DFT results

Rh(211) surface reaction cyclo[CH(O)CH2CH2CHCHCH2CH2CH]* → 1,5-cyclooctadiene* + O*, cod: 1,5-cyclooctadiene | optB88-vdW//rev-vdW-DF2 (remark: not checked against measurements) | reaction energy (each species adsorbed separately) -0.83 eV
wurtzite GaN [P63mc], Ga on N's site, charge +4, atom: N with 5 Ga at 1.97 to 2.13 Å, 2.1 Å from the defect | HSE06 ΔSCF on r²SCAN geometries (remark: such values missed their lab check) | core-level N 1s binding-energy shift (relative to the perfect crystal) 2.12 eV
hydroxylated monoclinic HfO2 (-111) facet with 2.3 terminal OH and 2.3 μ-OH groups per nm², O atom (in H2HfO2; bonded to H and Hf) of the adsorbed product of the step O-H* + O-Hf(OH)3* → (O)2Hf(OH)2* + H2O (earlier: HfCl4 binds at O-H and loses Cl as HCl, then H2O replaces the grafted group's Cl with OH, releasing HCl (three times)), surface concentration Γ = 0.76 nm⁻² | r²SCAN+rVV10 (remark: the product may have lower forms) | bond length O-H 0.95 Å | bond length O-Hf 1.93 Å | height above the adsorbate-free surface's top heavy atom 2.5 Å
tBuNH2 adsorbed on fluorinated α-Al2O3(0001), with 15.3 bridging F per nm², undissociated, 0.73 molecules/nm² | RPBE-D3//r²SCAN+rVV10 (remark: not checked against measurements) | adsorption energy (negative if bound) -0.33 eV
gas-phase reaction SiH3(NSi2H6) + NH3 → SiH2(NH2)(NSi2H6) + H2, NSi2H6: disilylamido | ωB97M-V//PBE0-D3(BJ) (remark: not checked against measurements; the barrier from the reactants' complex may be much higher) | activation enthalpy at 298 K (one step, from separated reactants) 140.3 kJ/mol | Gibbs energy of activation at 298 K and 1 bar (one step, from separated reactants) 187 kJ/mol | Gibbs energy of activation at 500 K and 1 bar (one step, from separated reactants) 218 kJ/mol | Gibbs energy of activation at 700 K and 1 bar (one step, from separated reactants) 249 kJ/mol
hydroxylated monoclinic ZrO2(-111), with 2.3 terminal OH, 2.3 bridging OH and 2.3 H2O per nm², etch step *Zr + *OH + HCl(g) → *Zr-Cl + H2O(g) (HCl turning OH into H2O), 1.33 nm² cell | r²SCAN+rVV10 | highest occupied level of the slab (before the step, relative to vacuum) -6.65 eV | lowest unoccupied level of the slab (before the step, relative to vacuum) -2.17 eV | highest occupied level of the slab (after the step, with any gaseous product gone, relative to vacuum) -6.84 eV | lowest unoccupied level of the slab (after the step, with any gaseous product gone, relative to vacuum) -2.40 eV
the reaction CH3C(C)C(C)CH3* → CH3C(C)C(C)CH2* + H* on Ru(0001) | RPBE//rev-vdW-DF2 (remark: not checked against measurements) | reaction energy (each species adsorbed separately) 0.14 eV
amorphous oxide with a metal composition of In:Ga:Zn = 1:3:6, Zn atom (bonded to 4 O at 1.85 to 2.25 Å), quenched, defect-free, sample ID 3 | DFT (r2SCAN) (remark: such values missed their lab check; a learned potential made the glass; the sign means little, as η is near 1) | quadrupole coupling C_Q of ⁶⁷Zn -36.7 MHz | field-gradient asymmetry η 0.91